GLLB-SC predicts that CuAu-ordered GaAlAs2 (at 4 GPa) has a theoretical band gap of 2.00 eV.